C20H13Br2P (P-1, #2) by HSE06+D3 → me* 2.26 m0
ZrMo2O8 (P-3m1, #164) by GLLB-SC → me* 1.08 m0
alpha-cristobalite GeO2 (P4_12_12, #92) by vdW-DF-cx → me* 0.47 m0
tI16-B2CO by PBEsol → me* 0.44 m0
Rb3NbO4 (I-42m, #121), under biaxial strain of +3% in the (100) plane by r²SCAN → me* 0.59 m0
Mg4Cd4S7Se (P3m1), on the lattice of Mg4Zn4S7Se by TASK → me* 0.29 m0
InPO4 (P6_222, #180) by HSE06 → me* 0.50 m0
SbGaO3 (Pnma, #62) by r²SCAN → me* 1.03 m0
ScZrTaO6 (P4_2nm, #102), [001], [110] shear strain component = +2.25% by PBEsol (remark: doubtful) → me* 1.39 m0
Li2PbCrO4 (I-42m) by AM05+U → me* 1.43 m0
Cs2HfI3Cl3 (Fmm2, #42) by PBEsol (remark: doubtful) → me* 1.18 m0
Rb2Na2Pb4SbAs3 (Cm), +2% biaxial strain in the (001) plane, other dimensions held by PBEsol (remark: doubtful: the gap is so narrow that the bands may be inverted) → me* 0.25 m0